Calculated properties

| formula | space group | case | theory | result |
|---|---|---|---|---|
| Pd2Co2Si3Ge | Pm, no. 6 | - | MACE-MPA-0 (machine-learned potential) | formation energy per atom -0.44 eV atom⁻¹ |
| MoSSe | - | atomically thin sheet, two layers, parallel, Se over a hollow | HSE06 | calculated lowest direct band-gap energy E_dir 1.583 eV |
| ZrBr2Cl2 | P-1 | 1 + 1 superlattice | GLLB-SC | calculated band gap Eg 4.90 eV |
| NiClBr | - | sheet, two layers, turned 180°, Cl over Ni | LDA | maximum site-projected spin moment 1.335 Bohr magnetons; adhesion energy between the two layers 0.181 J/m² |